diamond cubic Si in Fd-3m, Al on Si's site next to interstitial C, charge 0, spin 1/2, about C2v symmetry, nucleus: Si with 4 Si at 2.36 to 2.37 Å, 4.95 Å from the atom with the most spin, mean of 4 alike by HSE → net spin on the atom (in its Voronoi cell) 0.001 electrons
the reaction Si(CH3)(OC(CH3)(CHC(CH3)(O)))* → acac* + SiCH3* on Cu(111), acac: acetylacetonate by RPBE//rev-vdW-DF2 → activation barrier from the adsorbed reactant 0.81 eV
gas-phase reaction Ga(OEt)3 + H2O → Ga(OH)(OEt)2 + EtOH by r2SCAN-D4//PBE0-D3(BJ) (remark: not checked against measurements) → reaction enthalpy at 298 K 1.2 kJ/mol
gas-phase dissociative electron attachment e⁻ + Rh(allyl)2 → Rh(allyl)⁻ + allyl by CCSD(T)//ωB97X-D3(BJ) (remark: not checked against measurements) → thermochemical threshold energy at 0 K 2.32 eV
an isolated pair of neutral Cs and Ir atoms, lowest electronic state found, spin-unrestricted by scalar-relativistic r2SCAN → net number of unpaired spins (0.9 Å apart) 2, net number of unpaired spins (1 Å apart) 0.00, net number of unpaired spins (1.1 Å apart) 0.00, net number of unpaired spins (1.2 Å apart) 0.00, net number of unpaired spins (1.3 Å apart) 0.00, net number of unpaired spins (1.4 Å apart) 0.00
unsupported 6-cation-layer (001) slab cleaved from ferroelectric o-ZrO₂ (Pca21), polar axis c, with 1 × (F⁻ added on the positive face and H⁺ added on the negative face) per 27 Å² cell by r2SCAN+rVV10 (remark: not checked against measurements) → polar displacement in the film's middle as a share of the bulk's (along the bulk's direction) 110 %, polar displacement of the cations relative to the anions in the film's middle (in-plane magnitude) 0.009 Å, polar displacement of the cations relative to the anions in the film's middle (toward the positive face) 0.319 Å
In-Ga-Zn oxide (amorphous, 2:1:2 metal atomic ratio), O atom (bonded to 2 In and 1 Zn; to 2 In and 2 Zn without the defect; 2.97 Å from the defect) at interstitial H (charge -1; as a hydroxyl; nearest metals Zn at 2.5 Å, In at 2.7 Å, Ga at 2.7 Å, Ga at 2.9 Å and Ga at 3.0 Å) by r²SCAN (remark: not checked against measurements; a learned potential made the glass; it may ionize in a larger cell; metals trap two of the electrons, and in HSE06 such forms are almost never as stable as charge +1; includes a lasting rearrangement of the glass; without the cell's charged background, about 0.2 eV higher per unit of positive charge; with the core hole its sign may differ) → initial-state O 1s binding-energy shift (relative to its element's mean in the defect-free film) -0.80 eV, initial-state O 1s binding-energy shift (relative to the same atom without the defect) -0.40 eV
(0001)-oriented wurtzite ZnO between short-circuited oxygen-terminated RuO₂(101) electrodes, 8 cation planes thick, rutile RuO2 strained to fit the film, abrupt single-domain model, at the interface that the polarization points away from by r2SCAN+rVV10 (remark: not checked against measurements) → areal density of contacts from the film's O to the electrode's Ru 8.3 per nm², shortest length of contacts from the film's O to the electrode's Ru 1.93 Å, mean length of contacts from the film's O to the electrode's Ru 2.06 Å, areal density of contacts from the film's Zn to the electrode's O 5.5 per nm², shortest length of contacts from the film's Zn to the electrode's O 2.02 Å, mean length of contacts from the film's Zn to the electrode's O 2.06 Å
BN in F-43m, Ti on B's site, charge +1 by r2SCAN + T-matrix (remark: not checked against measurements; the defect's scattering is probably a little low; a weak resonance can come from the cell's size) → resonant phonon-scattering frequency 6.7 THz
the reaction cyclo[C(CHCH2)CHCHCHCH]* → cyclo[C(CHCH)CHCHCHCH]* + H* on Mo(110) by r2SCAN+rVV10//rev-vdW-DF2 (remark: the same calculation in rev-vdW-DF2 missed its lab check) → activation barrier from the adsorbed reactant 0.72 eV
single titanium solute atom on a substitutional site 2.4 Å below the (111) surface of aluminum by rev-vdW-DF2 (remark: this method missed its lab check on pure metals) → substitution energy (Ti taken from solid Ti, Al returned to solid Al) -1.00 eV, segregation energy (from the like site 4.7 Å deep, negative if this site is favored) 0.25 eV
reaction Rh(acac)3(g) + 18 HCOOH(g) → Rh(s) + 33 CO(g) + 39/2 H2(g) + 9 H2O(g), acac: acetylacetonate by ωB97M(2) with measured sublimation enthalpies (remark: the same calculation in ωB97M-V missed its lab check) → reaction enthalpy at 298 K 22.26 eV
surface-bound CH₃C(CH₃)NCHC on silicon-terminated NiSi₂(111) by rev-vdW-DF2 → net Bader charge on the adsorbate -1.20 e, work function change on adsorption (one adsorbate per 1.15 nm²) -1.23 eV, highest harmonic wavenumber of the adsorbate 3061 cm-1
an O vacancy near the interface of Al2O3 on GaN(0001), 4.7 Å into the amorphous Al2O3 from interface 2, the N face, (000-1), of GaN against Al2O3, at a site bonded to 3 Al by HSE (remark: one site in one model; includes a wider rearrangement of the stack; a lower structure may be missing; this method missed its lab check; includes rebonding) → vertical level above valence band of GaN (charge +1 to +2) 1.00 eV, relaxation energy after the vertical transition (charge +1 to +2) 1.67 eV, mass-weighted displacement ΔQ between the charge states (+2/+1) 3.5 amu^½ Å
gas-phase reaction CH3OH → HCHO + H2 by PBE0-D3(BJ) (remark: not checked against measurements) → reaction enthalpy at 298 K 108.5 kJ/mol, reaction entropy at 298 K and 1 bar 111 J/(mol K)
wurtzite Al0.67Sc0.33N with Si on 4.17% of the cation sites and C on 4.17% of the anion sites, stress-free, one quasi-random Al30Sc16Si2C2N46 cell by r²SCAN (remark: the same calculation in r2SCAN+rVV10 missed its lab check) → optical permittivity perpendicular to c 5.09, optical permittivity along c 5.38
Al(CH₃)₃ on CH₃-covered, Al-terminated θ-CuAl₂(001) (CH₃ coverage 6.8 nm⁻²), 1.46 nm² cell by rev-vdW-DF2 (remark: this method missed its lab check on clean surfaces; the surface itself rearranges; it binds differently on the clean surface) → change in adsorption energy from the clean surface (positive if weaker) 0.48 eV
gas-phase reaction Ir(allyl)(CO)2 + H2 → IrH(CO)2 + propene by CCSD(T)//PBE0-D3(BJ) (remark: not checked against measurements) → reaction enthalpy at 298 K 127.4 kJ/mol
tetragonal lead titanium oxide in P4mm, no. 99, Cr_Pb center by DD-RSH-CAM (remark: a further charge may be stable; this method missed its lab check) → highest stable charge 3 e, lowest stable charge 0.00 e
Sb-doped Si (Fd-3m, 7.7×10²⁰ cm⁻³, 1.56 at.% substitutional Sb), periodic array of neutral dopants, at the undoped r2SCAN lattice, no spin-orbit coupling by r²SCAN (remark: the same calculation in HSE06 missed its lab check) → optical effective mass (undoped host with as many electrons in rigid bands) 0.362 m_e, unscreened plasma energy (undoped host with as many electrons in rigid bands) 1.72 eV
gaseous ZrCpCl3, 10 Pa in 100 Pa of N2 by unimolecular rate theory on ωB97M(2)//PBE0-D3(BJ) (remark: the same calculation in ωB97M-V missed its lab check on main-group rates) → log10 of an upper bound on the total one-step unimolecular decomposition rate in s⁻¹ (100 °C) -40.1, log10 of an upper bound on the total one-step unimolecular decomposition rate in s⁻¹ (200 °C) -27.6, log10 of an upper bound on the total one-step unimolecular decomposition rate in s⁻¹ (300 °C) -19.5, log10 of an upper bound on the total one-step unimolecular decomposition rate in s⁻¹ (400 °C) -13.8, temperature at which an upper bound on the total one-step unimolecular decomposition rate reaches 0.01 s⁻¹ 785 °C
2H-tungsten(IV) selenide, As_Se center, in the growth that favours it most, with chemical potentials relative to the elements of 0 eV for As and -0.78 eV for Se by r2SCAN+rVV10 with HSE06 band edges (remark: not checked against measurements) → formation energy with Fermi level at valence band top (charge -1) 1.05 eV, formation energy with Fermi level in mid gap 0.30 eV
gas-phase dissociative ionization e⁻ + GaMe(SiMe3) → Ga(SiMe3) + CH3⁺ + 2 e⁻ by r2SCAN-D4//ωB97X-D3(BJ) (remark: not checked against measurements) → thermochemical threshold energy at 0 K 12.02 eV
2,2,6,6-tetramethyl-3,5-heptanedione (enol) adsorbed on Ru(0001), with a quarter layer of O in hcp hollows (2×2), coverage 0.57 per nm², intact by r2SCAN+rVV10 → deformation energy of the surface 0.08 eV, deformation energy of the adsorbate 0.14 eV, interaction energy of the deformed adsorbate and surface -1.60 eV, nonlocal dispersion term of the adsorption energy -0.94 eV
CaSi (calcium monosilicide) in Cmcm, no. 63, Caᵢ center by GGA-PBEsol (remark: the same calculation in r2SCAN missed its lab check on diffusion in compounds; a lower path may exist) → migration barrier (along b) 1.49 eV, activation energy of diffusion, formation plus migration (along b, stoichiometric crystal at 300 °C) 4.98 eV
gas-phase dissociative electron attachment e⁻ + V(NMe2)2 → V(NMe2)⁻ + NMe2 by PBE0-D3(BJ)//ωB97X-D3(BJ) (remark: not checked against measurements) → thermochemical threshold energy at 0 K 2.63 eV
Ag(111) with 3.5 F/nm² on the terrace, etch step *AgF + *F → AgF2(g) (the Ag is an adatom, and takes F from the terrace), 1.15 nm² cell by rev-vdW-DF2//r2SCAN+rVV10 (remark: not checked against measurements; a lower path may exist) → activation barrier 0.11 eV, reverse barrier (from the adsorbed products) 0.27 eV
unrelaxed (coherent) Si₀.₅Ge₀.₅(001)-(2×1) layer with the in-plane lattice of Si, −2.0% strain, H-terminated surface, reaction Ge2H6(g) + H* → GeH3* + GeH4(g) (exchange with a surface group; the molecule's Ge atom gives one of its own H atoms to the leaving group, and takes the surface's) at a surface Si atom, 2.36 nm² cell by r2SCAN+rVV10 (remark: one random arrangement of the alloy) → length of the new Ge-Si bond in the product 2.37 Å, length of the new Ge-H bond in the product 1.53 Å
amorphous phase of InGaZnO₄ (270 K/ps quench), O atom (bonded to 2 In and 1 Ga; to 3 In and 1 Ga without the defect; 3.61 Å from the defect) at interstitial H (charge -1; as a hydroxyl; nearest metals Ga at 2.5 Å, In at 2.7 Å, Zn at 3.0 Å, In at 3.4 Å and In at 3.5 Å) by LAK on r2SCAN geometries (remark: such values missed their lab check; a learned potential made the glass; it may ionize in a larger cell; metals trap two of the electrons, and in HSE06 such forms are almost never as stable as charge +1; the sign means little, as η is near 1) → quadrupole coupling C_Q of ¹⁷O -4.31 MHz
SiC in F-43m, Ga on Si's site at the coherent twin boundary on (111), a rotation twin, charge -1 by HSE06 on r2SCAN geometries (remark: not checked against measurements) → segregation energy (on the site nearest the fault plane, negative if bound, from the side of the polar fault on which the guest's energy is lower) -0.018 eV
amorphous In-Ga oxide (In:Ga = 1:1), O atom (bonded to 1 In and 2 Ga at 1.85 to 2.23 Å), defect-free, quenched sample 3 by LAK on r2SCAN geometries (remark: such values missed their lab check; a learned potential made the glass) → quadrupole coupling C_Q of ¹⁷O 5.90 MHz
bixbyite In2O3 in Ia-3, B on In's site, C2-symmetric In site, neutral, B relaxed off the site, like an interstitial beside a vacancy, 1e20 defects/cm³ by PBEsol (partly with r2SCAN force constants) + T-matrix and Boltzmann transport (remark: the same calculation in r2SCAN missed its lab check) → reduction of the lattice thermal conductivity at 300 K 32 %, added thermal resistivity at 300 K 37 m K/kW